Computed values

Ta3CP2 (R32, #155) was studied in DFT (PBEsol), where its K0 equals 234 GPa.
Within DFT-LDA, MgPdTe4 (P21/c, #14) is found to have an electronic density of states near the Fermi level (within about 0.4 eV) of 0.465 states/eV per atom.
CrB-type YSi was studied in DFT (PBE), where its volume per atom equals 22 Å³/atom.
Within MACE-MPA-0 (machine-learned potential), BaPbTiO4 (I4mm) is found to have a volume per atom of 15 Å³/atom.